Calculated properties

r²SCAN gives Li2CdGeTe4 in I-42m an E$_{f}$ of -0.6 eV atom⁻¹. r²SCAN predicts that cubic Pt$_{7}$Sb in Fm$\bar{3}$m has an E$_{f}$ of -0.1 eV atom⁻¹. PBEsol+D3(BJ) predicts that triclinic Zn$_{5}$HgS$_{6}$ in P1 (remark: doubtful: it includes the strain energy of another functional's geometry) has an E$_{f}$ of -0.6 eV atom⁻¹. optB88-vdW predicts that orthorhombic KCaNb$_{2}$O$_{6}$ in Cmmm (remark: doubtful: it includes the strain energy of another functional's geometry) has an E$_{f}$ of -3.1 eV atom⁻¹. HSE06 gives tetragonal AuCu$_{2}$Li in I$\bar{4}$m2 an E$_{f}$ of -0.2 eV atom⁻¹. r²SCAN+D3(BJ) predicts that monoclinic LiPO$_{2}$ in P2$_{1}$/m has an E$_{f}$ of -2.0 eV atom⁻¹. PET-OMat-S (machine-learned potential) gives monoclinic Ti$_{4}$Se$_{3}$S in C2 an E$_{f}$ of -1.2 eV atom⁻¹. r²SCAN predicts that Pd2Ga3 in P63/mmc has an E$_{f}$ of -0.4 eV atom⁻¹. r²SCAN predicts that hexagonal Zr$_{3}$Ti$_{3}$Sn$_{2}$ in P$\bar{6}$m2 has an E$_{f}$ of -0.3 eV atom⁻¹. rev-vdW-DF2 predicts that Ti3S4Te2 in P-3m1 has an E$_{f}$ of -1.2 eV atom⁻¹. AM05 predicts that orthorhombic FeBi$_{3}$O$_{7}$ in C222$_{1}$ (remark: not the ground state) has an E$_{f}$ of -1.2 eV atom⁻¹. r²SCAN gives orthorhombic Ge$_{2}$Te in Cmcm (remark: doubtful: it includes the strain energy of another functional's geometry) an E$_{f}$ of 0.0 eV atom⁻¹.